First-principles data

- MoWTe4 in P2_1/m, Bi(Te) center (site 3 of 4), substitution level 1/16: DFT (PBE) (remark: doubtful: it includes the strain energy of another functional's geometry) ΔE_sub 1.09 eV
- Sn2TiSSe5 in Cm, Bi(Sn) center (next to 1 S and 5 Se), substitution level 1/6: r²SCAN+rVV10 (remark: doubtful: it includes the strain energy of another functional's geometry) ΔE_sub 0.77 eV
- Ta2SSe3 in P3m1, Br(Se) center (site 3 of 3), substitution level 1/12: DFT-LDA (remark: doubtful: it includes the strain energy of another functional's geometry) ΔE_sub -0.83 eV
- Bi2TeSe in P3m1, S(Te) center (site 3 of 3), substitution level 1/9: PBEsol+D3(BJ) (remark: doubtful: it includes the strain energy of another functional's geometry) ΔE_sub -0.46 eV
- SnZn2SiO6 in P2_1/c, Al(Si) center, substitution level 1/4: MACE-MPA-0 (machine-learned potential) ΔE_sub -0.20 eV
- SnGe2SeTe2 in P3m1, As substituting for Te (3-fold site), 1 in 8: DFT (PBE) ΔE_sub 0.54 eV
- Ti2ZrHfN4 in I-4m2, vanadium at the Ti position (site 2 of 2), substitution level 1/8: WC (remark: doubtful: it includes the strain energy of another functional's geometry) ΔE_sub 1.63 eV
- SnNiHf half-Heusler, In(Sn) center, substitution level 1/8: PET-OMat-S (machine-learned potential) ΔE_sub 0.85 eV
- SnGeO2 in P4/nmm, N(O) center (next to 4 Ge), substitution level 1/16: rVV10 ΔE_sub 3.62 eV
- SnSSe in P6_3mc, P(Se) center, +0.75% biaxial strain in the (0001) plane (indexed on the ordered cell), 1 in 8: PBE+D3(BJ) ΔE_sub 1.93 eV
- YB2C2 in P4/mbm, Ta(Y) center, substitution level 1/8: rev-vdW-DF2 (remark: doubtful: it includes the strain energy of another functional's geometry) ΔE_sub 3.52 eV
- TiHfN in Cmmm, Nb(Hf) center, substitution level 1/8: WC (remark: doubtful: it includes the strain energy of another functional's geometry) ΔE_sub 0.55 eV